With PBEsol, we obtain for Ga3Sr2Zn (space group Pmm2) (remark: doubtful: it relaxed to a cell whose proportions differ from the given one's by over 8%) a min. optical phonon freq. at Γ (imag. as negative) of 76.95 cm^-1, an electron-phonon coupling parameter of 0.486 and a mean free path of electrons at 300 K of 4.675 nm.
Calculations on AlAs3NSb3 (space group Cm) ((001) biaxial strain, ε = +3%) with PBEsol yield a largest Al–ligand distance in the first coordination shell of 1.855 Å and a lattice strain perpendicular to the (001) planes of -2.244 %.
Calculations on Ti2Rh (space group I4/mmm) (+0.5% biaxial strain in the (100) plane) with HSE06 yield a min. optical phonon freq. at Γ (imag. as negative) of 174.2 cm^-1.
With optB88-vdW, we obtain for Zr2GaSb3 (space group P-4m2) a ΔHf of -0.57 eV atom⁻¹.
Calculations on Ba2CoSi (space group R3m) with r²SCAN yield a min. optical phonon freq. at Γ (imag. as negative) of 48.89 cm^-1.
With rVV10, we obtain for Se6TaTe2Ti3 (space group P2/m) a volume per atom of 24.0 Å3/atom.
With r²SCAN, we obtain for InIrRhTi (space group I-4m2) ((001) biaxial strain, ε = -0.5%) a volume per atom of 15.5 Å3/atom.
Calculations on CdF6KSc (space group P312) with LDA yield an electron effective mass of 0.69 m₀.
With DD-r²SCANH, we obtain for Al5As5GaP (space group P3m1) ((0001) biaxial strain, ε = -2.4%) a theoretical min. direct gap of 2.668 eV.
Calculations on Al2Ca2CdGa2Zn3 (space group C2) with LDA (remark: doubtful: it includes the strain energy of another functional's geometry) yield a ΔHf of -0.31 eV atom⁻¹.
Calculations on AgCuPbSiTe4 (space group I-4) with LDA (remark: without LO-TO splitting) yield a maximum zone-center phonon frequency (no LO-TO splitting) of 332 cm^-1.
With PBEsol, we obtain for MgN2Nb (space group R-3m) a D(E) averaged from about 0.4 eV below to about 0.4 eV above EF of 0.334 states/eV per atom and a highest Γ-point phonon frequency of the simulation cell of 677.3 cm^-1.